Calculations on neutral v_S (site 1 of 2) in Y8CP3S4 in R-3m (32 atoms per supercell) with r2SCAN meta-GGA yield a density of states within about 0.4 eV of the Fermi level of 0.335 states/eV per atom.